Simulation summary

Crystal; System; Theory; Remark; net Ir gain per ALD cycle at a substrate temperature of 200 °C [atoms/nm²]
thermal ALD of Ir on Ir(111) from Ir(C2H4)2Cp, then chd; doses: 10 Pa for 2 s then 100 Pa for 10 s, with 5 s purges, chd: 1,3-cyclohexadiene; a mean-field microkinetic model on optB88-vdW//rev-vdW-DF2 (worse than guessing on published processes); "this model missed its lab check; the model has no sink for the precursor's carbon, so any that stays limits growth; no growth of Ir, with solid C favoured; that may be false, as this functional puts deposition too far uphill; not yet steady"; 0.046